[r2SCAN] Y3Ni2Ga9 (space group Immm): optical absorption per unit volume of a small spherical particle in water between 400 and 700 nm = 12 μm²/μm³, optical absorption per unit volume of a small spherical particle in water between 700 and 1350 nm = 4.5 μm²/μm³
[r2SCAN] Y8As3S4 (space group C2/m): cell volume per atom = 24 Å3/atom
[r2SCAN] Li2SrSnO4 (space group I-42m): magnitude of CQ(Sr) = 8.67 MHz, position of the highest-frequency peak in the strontium NQR spectrum = 1.44 MHz, main component Vzz of the EFG tensor at Sn = -0.26 ×10²¹ V/m², Sn-site field-gradient asymmetry parameter = 0.00, main component Vzz of the EFG tensor at O = 7.99 ×10²¹ V/m², O-site field-gradient asymmetry parameter = 0.06
[r2SCAN] KAgBeF5 (space group C2/c): mean-field estimate of the ordering temperature = 294 K, ΘCW = -318 K, spin-wave bandwidth = 146 meV, largest spin-wave velocity = 83 km s⁻¹
[r2SCAN] LaScPt2Zn2 (space group P-3m1): shortest Pt–Zn bond length = 2.55 Å, shortest Sc–Zn bond length = 2.89 Å, shortest La–Pt bond length = 3.27 Å
[r2SCAN] Ti2InC (space group R3m): formation energy from the elements = -0.8 eV atom⁻¹
[r2SCAN] Li2MgHg3 (space group P4/mmm): optical absorption per unit volume of a small spherical particle in water between 400 and 700 nm = 9.2 μm²/μm³, optical absorption per unit volume of a small spherical particle in water between 700 and 1350 nm = 1.9 μm²/μm³
[r2SCAN] VFeNiGa (space group I-4m2): L* (CIELAB colour) = 80, CIELAB a* = 0.00, b* coordinate in CIELAB colour space = -2, chroma C* = 2